{"compound": "Ti GB diffusion in fcc Rh (along the Σ7 (321)[-111] symmetric tilt GB)", "method": "RPBE", "remark": "the same calculation in r2SCAN missed its lab check", "segregation energy from the energetically most favorable site in bulk rhodium (negative if exothermic) [eV]": -0.03}